Calculated properties

Calculations on BaSrZrNbO6 (F-43m, #216) with GGA-PBEsol yield a density of states N(E) averaged over approximately EF ± 0.2 eV of 0.198 states/eV per atom.
Calculations on MoReS3Se (P3m1, #156) (-1.5% biaxial strain in the (0001) plane) with GGA-PBE yield a density of states N(E) averaged over approximately EF ± 0.2 eV of 0.333 states/eV per atom.